First-principles data

compound & symmetry & system & theory & remark & CBM effective mass [m0] \\
\hline
Pb$_2$ZrHfO$_6$ & Pmm2 & - & PBE & - & 0.31 \\
CdZnTe2 & P3m1 & - & r2SCAN & - & 0.12 \\
ordered W$_{0.5}$Mo$_{0.5}$S$_2$ & P$\bar{6}$m2 & +1.8% shear strain between [1-100] and [0001] & LDA & doubtful & 0.52 \\
MgIn2HfO6 & P-3m1 & +2.25% uniaxial strain along [11-20] & LDA & - & 0.30 \\
BiSbSe$_2$Br$_2$ & P2$_1$/m & - & PBE+D3 & - & 0.33 \\
SrPbZr$_2$O$_6$ & I$\bar{4}$2m & -1.5% biaxial strain in the (001) plane & PBEsol & doubtful & 0.50 \\
MgTiO3 & R3m & - & LDA (VWN) & - & 0.43 \\
tungsten ditelluride & - & free-standing 2D crystal & LDA & - & 0.32 \\
Na$_3$V$_6$N$_{11}$ & P4bm & -3% uniaxial strain along [100] & r2SCAN & - & 1.87 \\
InHF2 & P4/mmm & - & PBEsol+D3(BJ) & - & 0.28 \\
ordered Ge$_{0.75}$Si$_{0.25}$O$_2$ & P2/m & -1% biaxial strain in the (100) plane & PBE & - & 0.27 \\
TeMoO$_6$ & P4mm & - & PBEsol & - & 0.34 \\
TiSi$_3$O$_8$ & P3m1 & - & r2SCAN+rVV10 & doubtful & 4.87 \\
WMoS$_2$Se$_2$ & Pm & +3% biaxial strain in the (001) plane, other dimensions held & r2SCAN+D3(BJ) & doubtful & 0.53 \\
2H-WSe2 & P63/mmc & -1% biaxial strain in the (0001) plane & rVV10 & - & 0.48 \\
ScGa$_2$Al$_2$N$_5$ & R3m & at 5 GPa & LDA & - & 1.46 \\
Sc2PbHfO6 & R-3 & at 3 GPa & r2SCAN+SOC & - & 1.29 \\
Rb$_2$ScAgCl$_6$ & P4/mmm & +2% uniaxial strain along [110] & PBEsol & doubtful & 3.61 \\
LuScSi$_2$O$_7$ & C2 & - & PBEsol & - & 2.10 \\
ordered Ge$_{0.25}$Si$_{0.75}$O$_2$ & P2/m & - & PW91 & - & 0.44 \\
HgSnS$_3$ & R$\bar{3}$ & - & LDA (VWN) & - & 0.07 \\
Al$_3$PAsSb & Cm & - & PBEsol & - & 0.32 \\
Tl$_2$Y$_2$S$_3$O & Pm & - & r2SCAN+rVV10 & - & 0.63 \\
Sr$_2$HfPbO$_6$ & Fm$\bar{3}$m & - & PBE & - & 0.32 \\
YGaAl4N6 & Cm & +0.5% biaxial strain in the (001) plane & PBE & - & 0.28 \\
In4GeO8 & C2/m & - & PBEsol & - & 0.20 \\
Zn$_2$GeSiN$_4$ & P2$_1$ & +1.5% biaxial strain in the (001) plane & PBEsol & - & 0.25 \\
ordered GeS$_{0.25}$Se$_{0.75}$ & Pm & +0.5% uniaxial strain along [001] & LDA & - & 0.24 \\
NaLiTaNbO6 & R3 & +1% uniaxial strain along [1-100], other dimensions held & PBE & - & 1.21 \\
Y$_3$TaO$_7$ & Cmcm & - & PBE & doubtful: the result may have an error that comes from the set-up or the analysis & 1.44 \\
YCrO3 & Pnma & -2% biaxial strain in the (100) plane & PBE & not the ground state; doubtful & 2.53 \\
CuNbO3 & R-3c & - & PBEsol & - & 0.51 \\